Formula & Functional & Remark & Energy relative to the R3m structure [meV/atom] \\
\hline
zinc-blende carborundum & PBE & doubtful: it includes the strain energy of another functional's geometry & 0.52 \\